Calculated properties

According to r2SCAN+rVV10, Ba3SbAs (P21/c) has a bulk over shear modulus of 2.07, a longitudinal sound speed of 3.02 km/s, a transverse sound speed of 1.64 km/s, a mean sound speed of 1.83 km/s, a Debye temperature of 158 K and a minimum lattice thermal conductivity of 0.30 W/(m K).

According to r2SCAN, NiPd2Cu6 (C2/m) (remark: metallic, and in good metals electrons carry most of the heat) has a bulk over shear modulus of 2.94, a longitudinal sound speed of 5.01 km/s, a transverse sound speed of 2.42 km/s, a mean sound speed of 2.73 km/s, a Debye temperature of 353 K and a minimum lattice thermal conductivity of 1.0 W/(m K).

At the r2SCAN+U level, CrFFeO4 (C2/c, #15) shows a bulk over shear modulus of 1.29, a longitudinal sound speed of 5.10 km/s, a transverse sound speed of 3.15 km/s, a mean sound speed of 3.47 km/s, a Debye temperature of 437 K and a minimum lattice thermal conductivity of 1.1 W/(m K).

At the r2SCAN level, Sc8Ge3PS4 (R-3m) (remark: metallic, and in good metals electrons carry most of the heat) shows a bulk over shear modulus of 1.49, a longitudinal sound speed of 6.52 km/s, a transverse sound speed of 3.88 km/s, a mean sound speed of 4.29 km/s, a Debye temperature of 477 K and a minimum lattice thermal conductivity of 1.1 W/(m K).

At the r2SCAN level, AuLaPd6 (P4/mmm, #123) (remark: metallic, and in good metals electrons carry most of the heat) shows a bulk over shear modulus of 3.87, a longitudinal sound speed of 3.98 km/s, a transverse sound speed of 1.74 km/s, a mean sound speed of 1.97 km/s, a Debye temperature of 228 K and a minimum lattice thermal conductivity of 0.63 W/(m K).

According to r2SCAN+rVV10, zinc molybdate (C2/c, #15) has a bulk over shear modulus of 1.80, a longitudinal sound speed of 4.62 km/s, a transverse sound speed of 2.61 km/s, a mean sound speed of 2.90 km/s, a Debye temperature of 381 K and a minimum lattice thermal conductivity of 1.1 W/(m K).

According to r2SCAN, Mg11PtY (C2/m, #12) (remark: metallic, and in good metals electrons carry most of the heat) has a bulk over shear modulus of 1.62, a longitudinal sound speed of 5.29 km/s, a transverse sound speed of 3.08 km/s, a mean sound speed of 3.41 km/s, a Debye temperature of 363 K and a minimum lattice thermal conductivity of 0.81 W/(m K).

According to r2SCAN, InPt2RhSn2Y3 (Amm2, #38) (remark: metallic, and in good metals electrons carry most of the heat) has a bulk over shear modulus of 2.37, a longitudinal sound speed of 4.32 km/s, a transverse sound speed of 2.25 km/s, a mean sound speed of 2.51 km/s, a Debye temperature of 270 K and a minimum lattice thermal conductivity of 0.64 W/(m K).

According to r2SCAN, FeNi2Pd6 (Fmmm, #69) (remark: metallic, and in good metals electrons carry most of the heat) has a bulk over shear modulus of 2.58, a longitudinal sound speed of 5.07 km/s, a transverse sound speed of 2.56 km/s, a mean sound speed of 2.87 km/s, a Debye temperature of 357 K and a minimum lattice thermal conductivity of 0.99 W/(m K).

According to r2SCAN+rVV10, AgBaLaSe3 (Cmcm, #63) has a bulk over shear modulus of 2.28, a longitudinal sound speed of 3.46 km/s, a transverse sound speed of 1.82 km/s, a mean sound speed of 2.04 km/s, a Debye temperature of 198 K and a minimum lattice thermal conductivity of 0.42 W/(m K).

At the r2SCAN level, kappa-phase GeHf9Mo4 (remark: metallic, and in good metals electrons carry most of the heat) shows a bulk over shear modulus of 2.26, a longitudinal sound speed of 4.34 km/s, a transverse sound speed of 2.29 km/s, a mean sound speed of 2.56 km/s, a Debye temperature of 280 K and a minimum lattice thermal conductivity of 0.67 W/(m K).

At the r2SCAN level, AlC2InMn4 (P-6m2, #187) (remark: metallic, and in good metals electrons carry most of the heat) shows a bulk over shear modulus of 1.71, a longitudinal sound speed of 6.24 km/s, a transverse sound speed of 3.58 km/s, a mean sound speed of 3.97 km/s, a Debye temperature of 515 K and a minimum lattice thermal conductivity of 1.4 W/(m K).